DFT results

r2SCAN+D3(BJ)+SOC gives C5H3Cl2HgI2N in C2/c an electron effective mass m* of 1.34 m_0. mTASK predicts that lead pyrophosphate in C2/m has an electron effective mass m* of 0.73 m_0. DFT-r2SCAN gives ordered RbTe0.75Se0.25 in Pm (+3% biaxial strain in the (001) plane) (remark: doubtful) an electron effective mass m* of 0.78 m_0. r2SCAN+D3(BJ) gives F6GaSb in R-3 an electron effective mass m* of 0.68 m_0. TASK predicts that CFN in Pmmn (at 1.5 GPa) has an electron effective mass m* of 0.82 m_0. vdW-DF2 predicts that N6Zn in C2 (at 2 GPa) (remark: doubtful) has an electron effective mass m* of 1.25 m_0. DFT-HSE06 gives chromium diphosphide in P6_3/mmc an electron effective mass m* of 0.61 m_0. mTASK gives ClCsO2 in Cmcm (+3% biaxial strain in the (100) plane) (remark: doubtful: the result may have an error that comes from the set-up or the analysis) an electron effective mass m* of 1.29 m_0. DFT (LDA) predicts that calcite-type indium borate in R-3c (-2% uniaxial strain along [1-100]) has an electron effective mass m* of 0.47 m_0. mTASK predicts that C8H6N2O2Se4 in P-1 (+0.8% biaxial strain in the (100) plane) (remark: doubtful) has an electron effective mass m* of 0.92 m_0. TM predicts that Au2AsPS8 in P-4 has an electron effective mass m* of 1.29 m_0. r2SCAN+D3(BJ) predicts that C2I4O2Pt2 in C2/c (at 4 GPa) has an electron effective mass m* of 0.98 m_0. DFT-HSE06 predicts that Ca4SeSr2Te5 in C2/m (+1% uniaxial strain along [010]) (remark: doubtful) has an electron effective mass m* of 0.35 m_0. HSE06+D3 predicts that ruthenium tetroxide in C2/c has an electron effective mass m* of 2.35 m_0. r2SCAN+rVV10 predicts that Cl4F2SnTl2 in C2/m (-1% biaxial strain in the (001) plane) has an electron effective mass m* of 0.77 m_0. DFT-r2SCAN gives BiC3LuN6 in R3 (+2% biaxial strain in the (0001) plane) an electron effective mass m* of 1.32 m_0. r2SCAN+D3(BJ) gives NSbSe in P2_1/c (+1% biaxial strain in the (001) plane) an electron effective mass m* of 0.73 m_0. PBEsol+D3(BJ) predicts that RbKCdO2 in I4mm (+1.5% biaxial strain in the (001) plane) has an electron effective mass m* of 0.67 m_0. DFT-r2SCAN gives AgCl6CoRb2 in P-3m1 an electron effective mass m* of 1.95 m_0. DFT-PBEsol predicts that Ba2PbTe3 in P-3m1 (-1% biaxial strain in the (0001) plane) (remark: doubtful) has an electron effective mass m* of 0.24 m_0. DFT-HSE06 gives KAg2AsO4 in I222 an electron effective mass m* of 0.35 m_0. DFT-r2SCAN gives zinc-blende MgSe in F-43m an electron effective mass m* of 0.21 m_0. DFT-r2SCAN gives Ti3Pd3GeSi2 in Imm2 (remark: doubtful) an electron effective mass m* of 1.18 m_0. DFT-HSE06 predicts that AgCd2AlTe4 in I-42m has an electron effective mass m* of 0.12 m_0. HLE17 predicts that ZnHfO3 in R-3 has an electron effective mass m* of 1.93 m_0. DFT-HSE06 gives BrCl14P3 in I4/m (-2% uniaxial strain along [110]) an electron effective mass m* of 0.66 m_0. HSE06+D3(BJ) gives sodium hydrogen selenide in C2/m an electron effective mass m* of 0.35 m_0. DFT-HSE06 gives chalcopyrite copper aluminum disulfide (+6.75% shear strain between [100] and [001]) an electron effective mass m* of 0.24 m_0. As measured, unstrained CuAlS2 (I-42d) has an electron mass of 0.12 m_e (single crystal, exciton reflectivity analysis). DFT (LDA) gives C5FeO5 in C2/c (at 1 GPa) an electron effective mass m* of 4.48 m_0. DFT-PBEsol predicts that Sr4Hf3O10 in I4/mmm (at 10 GPa) has an electron effective mass m* of 0.46 m_0. DFT-HSE06 predicts that boron antimonide in P4_2/mnm (+3.6% shear strain between [110] and [001]) has an electron effective mass m* of 0.34 m_0. AM05 predicts that CaCl4Pd in I4/mcm has an electron effective mass m* of 0.66 m_0.